{"formula": "RbSnClF2", "sg": "Cm", "xc": "r2SCAN+rVV10", "closest Sn–F contact distance [Å]": 2.08, "closest Sn–Cl contact distance [Å]": 2.63, "closest Rb–F contact distance [Å]": 2.82}
{"formula": "AlAsO4", "sg": "I41md", "xc": "r2SCAN", "closest As–O contact distance [Å]": 1.77, "closest Al–O contact distance [Å]": 1.86}
{"formula": "Pd4Cu3Au2", "sg": "C2/m", "xc": "r2SCAN", "Cu–Cu nearest-neighbor distance [Å]": 2.57, "closest Pd–Cu contact distance [Å]": 2.64, "closest Cu–Au contact distance [Å]": 2.68}
{"formula": "C15H12BrNO2S", "sg": "P-1", "xc": "r2SCAN+rVV10", "closest C–H contact distance [Å]": 1.08, "closest C–O contact distance [Å]": 1.21, "closest C–N contact distance [Å]": 1.30, "C–C nearest-neighbor distance [Å]": 1.37, "closest C–S contact distance [Å]": 1.72, "closest C–Br contact distance [Å]": 1.90}
{"formula": "Cs3Rb2TlBr6", "sg": "C2/m", "xc": "r2SCAN+rVV10", "closest Tl–Br contact distance [Å]": 3.37, "closest Rb–Br contact distance [Å]": 3.41, "closest Cs–Br contact distance [Å]": 3.56}
{"formula": "CsSrAlSe3", "sg": "Cmcm", "xc": "r2SCAN+rVV10", "closest Al–Se contact distance [Å]": 2.34, "closest Sr–Se contact distance [Å]": 3.07, "closest Cs–Se contact distance [Å]": 3.66}
{"formula": "V6IrGa", "sg": "Pm-3", "xc": "r2SCAN", "V–V nearest-neighbor distance [Å]": 2.35, "closest V–Ir contact distance [Å]": 2.65, "closest V–Ga contact distance [Å]": 2.66}
{"formula": "Ba2YCo2F11", "sg": "P32", "xc": "r2SCAN+U", "closest Co–F contact distance [Å]": 1.96, "closest Y–F contact distance [Å]": 2.12, "closest Ba–F contact distance [Å]": 2.58}